{"compound": "β-tritin tetranitride(0001) surface", "space_group": "P63/m", "system": "8.6 Å thin film", "method": "DFT-PBE", "remark": "doubtful: it includes the strain energy of another functional's geometry", "surface energy γ [J m-2]": 1.6}